Calculated properties

wurtzite BN, (10-10) in-plane biaxial strain of -1% by DFT-PBEsol -> lowest optical phonon at the zone centre (negative if imaginary) 468.4 cm⁻¹
Ti2Ni2GeSi (#31) by DFT-r2SCAN (remark: doubtful: it includes the strain energy of another functional's geometry) -> energy of formation -0.77 eV/atom
InSe, two-dimensional crystal by DFT (LDA) -> ionization energy 6.17 eV
Ga2TeSe, two-dimensional crystal, uniaxial strain of +1% in the sheet plane, transverse to the shortest primitive vector by DFT (LDA) (remark: doubtful) -> electron affinity 4.64 eV
CuAlO2 (#156) by LAK (remark: doubtful: it includes the strain energy of another functional's geometry) -> energy of formation -1.90 eV/atom
Sr2ZrSnO6 (#87) by rigid-ion Morse (force field) -> energy relative to the P4/mbm structure -0.86 meV/atom
Sc2InAlN4 (#47), ε_biax = +1.5% in the (001) plane, all other strains zero by PET-OMat-S (machine-learned potential) -> energy relative to the unstrained cell 7.041 meV/atom, mean in-plane stress, positive in tension 6.508 GPa
wurtzite BeTe by vdW-DF-cx -> volume 22.4 Å³/atom
Pt7NiGe4Si4 (#6) by SevenNet-l3i5 (machine-learned potential) -> energy of formation -0.56 eV/atom
CaIn2BiP (#186) by DFT-PBE -> volume 30.1 Å³/atom
layered LiCoO2 (R-3m) by WC -> computed band gap 1.04 eV
Ga6Al2TeSe7 (#156), (10-10) in-plane biaxial strain of +0.5% by SevenNet-l3i5+D3(BJ) (machine-learned potential) -> energy relative to the unstrained cell 0.197 meV/atom, mean in-plane stress, positive in tension 0.242 GPa
Li2CdSiS4 (I-4), -2% uniaxial strain along [001] by PBE+D3(BJ) -> volume 20.0 Å³/atom
InGa2AlO6 (#146), +3% [0001] uniaxial strain by DFT-PBEsol -> mean electron mass 0.24 m_e
WAs2 (#12) by DFT-PBE -> density of states within about 0.2 eV of the Fermi level 0.412 states/eV per atom
SrHg2PAs (#99) by PET-OMAD-S (machine-learned potential) -> elastic constant C11 82.92 GPa, elastic constant C12 20.63 GPa, elastic constant C13 27.84 GPa, elastic constant C33 56.95 GPa, elastic constant C44 0.28 GPa